formula  space group  system  method  remark  E_vac − EF [eV]
Au2Cu8Si  -  (100) film, about 13 Å thick (on the ordered crystal's own axes), with Li for the outermost Au  GGA-PBEsol  -  3.07
orthorhombic PdLa2Ca  Pnma, orthorhombic  (110) facet, film thickness 9.0 Å  GGA-PBEsol  -  2.78
LaPtAuAl5  Imm2  (100) surface, 8.3 Å film  r²SCAN+rVV10  -  4.31
tetragonal CoCeGe3  I4mm, tetragonal  (100) facet, film thickness 4.3 Å  optPBE-vdW  -  4.50
Al2Cu4Ag  -  (100) film, approximately 8 Å thick, indexed in the ordered unit cell, with Rh on the outermost Ag sites  r2SCAN meta-GGA  -  4.34
rhombohedral Ag2Pt3  R-3m, rhombohedral  (10-11) facet, film thickness 9.6 Å  TM  -  5.01
tetragonal Sn4Ir4In2Ca  I-42m, tetragonal  (001) facet, film thickness 14.5 Å  optB88-vdW  -  4.74
tetragonal InRh4Mg5  P4/mmm, tetragonal  (110) facet, film thickness 6.6 Å  GGA-PBEsol  -  4.31
Ta4GeSi  P4/mcc  (101) surface, 3.9 Å film  BEEF-vdW  -  4.42
V2Se3  -  neutral missing selenium atom (site 1 of 3) in a sheet, supercell size: 30 atoms  DFT-LDA  -  5.19
tetragonal InPd7Sb2  I4/mmm, tetragonal  (100) facet, film thickness 6.0 Å  r2SCAN meta-GGA  -  4.44
L12 InPt3  -  (111) facet, film thickness 6.9 Å  PBEsol+SOC  -  5.06
Ba2IrPdIn4  Amm2  (110) surface, 9.8 Å film  TASK  -  2.78
tetragonal NiMg5  P4/mmm, tetragonal  (110) facet, film thickness 8.8 Å  r²SCAN+rVV10  -  3.82
monoclinic TiZrN  C2/m, monoclinic  (010) facet, film thickness 4.7 Å  r2SCAN meta-GGA  -  3.25
tetragonal Ga5Mn2  P4/mbm, tetragonal  (100) facet, film thickness 4.3 Å  r²SCAN+rVV10  -  4.26
Nb2VC2  C2/m  (001) surface, 11.0 Å film  HSE06 hybrid DFT  -  3.05
VNi  P4/nmm  (001) surface, 10.8 Å film  r2SCAN meta-GGA  -  3.77
ZnTa8  -  (110) film, approximately 14 Å thick, with Nb on the outermost Ta sites  GGA-PBEsol  -  4.71
orthorhombic GaPd2Sc2  Immm, orthorhombic  (100) facet, film thickness 4.3 Å  HSE06 hybrid DFT  -  4.06
triclinic MnS5F  P1, triclinic  sheet, 1L  HSE06 hybrid DFT  doubtful  5.85
OsSbTe  P21/c  (001) surface, 9.2 Å film  optB88-vdW  -  4.72
SnAg5  -  (010) film, approximately 9 Å thick, {110} in cubic notation  GGA-PBEsol  doubtful  4.12
hexagonal InAg3  P6_3/mmc, hexagonal  (0001) facet, film thickness 9.5 Å  r²SCAN+D3(BJ)+SOC  -  4.44